Simulation summary

When NaMgSb (P4/nmm, no. 129) (+2% axial strain in the [110] direction) is calculated with GW (G0W0 from LDA), the theoretical E_gap is 1.7 eV.
When OsPd₈ (I4/mmm, no. 139) is calculated with HSE06 (remark: doubtful), the formation energy per atom is 0.0 eV/atom.
When Nb4Mo3Ni2 (P-3m1) (-1.5% uniaxial strain along [1-100]) is calculated with GGA-PBEsol, the density of states within about 0.2 eV of the Fermi energy is 1.082 states/eV per atom, the strain energy per atom is 1.793 meV/atom and the uniaxial stress σ (positive in tension) is -2.620 GPa.
When Li₂PbSnO₄ (P6̄m2, no. 187) is calculated with GGA-PBEsol, the volume per atom is 14 A^3/atom.
We ran PET-MAD-S 1.6+D3(BJ) (machine-learned potential) on NaCd2InS4 (I-42m) and found that its volume per atom is 25 A^3/atom.
When C₆H₅AsO₃ (P2₁/m, no. 11) (pressurized to 1 GPa) is calculated with rVV10, the volume per atom is 10 A^3/atom.
When In4GaB2As7 (Imm2) is calculated with r²SCAN, the unit-cell edge length a is 3.979 Å, the lattice constant b is 28.33 Å, the unit-cell parameter c is 5.670 Å, the mass density is 5.585 g cm⁻³ and the mean NN distance is 2.356 Å.
When Al₄PAsSb₂ (Cm, no. 8) (+3% strain along the [001] axis, no transverse cell relaxation) is calculated with GW (G0W0 from r2SCAN), the theoretical Eg (direct) is 1.773 eV.
When Mg₂ZrTiO₆ (P4/mmm, no. 123) is calculated with rigid-ion Morse (force field), the volume per atom is 13 A^3/atom.
When Co8Ru (I4/mmm) is calculated with r2SCAN+rVV10, the volume per atom is 11 A^3/atom.
When TiZrCr (Imma, no. 74) is calculated with GGA-PBEsol (remark: without LO-TO splitting), the highest phonon wavenumber at q = 0 (without LO–TO splitting) is 293 cm⁻¹.
When CdScBi (P4/nmm) is calculated with vdW-DF2, the volume per atom is 30 A^3/atom.
When CuCd₂ScTe₄ (I4̄2m, no. 121) is calculated with HSE06, the formation energy per atom is -0.7 eV/atom.
When cubic perovskite LaTiO₃ (pressurized to 8 GPa) is calculated with GGA-PBEsol, the density of states within about 0.2 eV of the Fermi energy is 0.374 states/eV per atom.
We ran TASK on HfTaF6 (Fm-3m) (remark: doubtful: a missing or small moment may come from starting with too little spin, or none) and found that its density of states within about 0.2 eV of the Fermi energy is 1.154 states/eV per atom.
When TiW₂Se₄Te₂ (P3m1, no. 156) is calculated with r2SCAN+rVV10, the formation energy per atom is -0.6 eV/atom.